monoclinic HfZrV2Se2Te6 in Pm by PBEsol+DMFT => largest lasting moment of a d shell in the paramagnet 1.547 μB, largest instantaneous moment of a d shell 2.285 μB, mass enhancement of the quasiparticles 2.471
tetragonal Rh2AgGe in P4/mmm, P4/mmm order with 33% unlike pairs by PBEsol+DMFT => largest lasting moment of a d shell in the paramagnet 0.086 μB, largest instantaneous moment of a d shell 1.176 μB, mass enhancement of the quasiparticles 1.156
cubic Cs2KVBr6 in Fm-3m, on the lattice of Cs2KVCl6 by PBEsol+DMFT => largest lasting moment of a d shell in the paramagnet 2.042 μB, largest instantaneous moment of a d shell 2.292 μB
monoclinic PdAl2F8 in C2/m by PBEsol+DMFT => largest lasting moment of a d shell in the paramagnet 1.879 μB, largest instantaneous moment of a d shell 1.908 μB
triclinic NaMnO2 in P-1, on the lattice of AgMnO2 by PBEsol+DMFT => largest lasting moment of a d shell in the paramagnet 3.871 μB, largest instantaneous moment of a d shell 3.949 μB
cubic CoPt7 in Fm-3m, +2% biaxial strain in the (001) plane by PBEsol+DMFT => largest lasting moment of a d shell in the paramagnet 1.905 μB, largest instantaneous moment of a d shell 2.019 μB
monoclinic Mo2WIn3O12 in C2/m, on the lattice of Mo2WAl3O12 by PBEsol+DMFT => largest lasting moment of a d shell in the paramagnet 0.287 μB, largest instantaneous moment of a d shell 1.554 μB, mass enhancement of the quasiparticles 1.401
monoclinic Cr5NiTe8 in P2/m, -1% biaxial strain in the (001) plane by PBEsol+DMFT => largest lasting moment of a d shell in the paramagnet 3.424 μB, largest instantaneous moment of a d shell 3.649 μB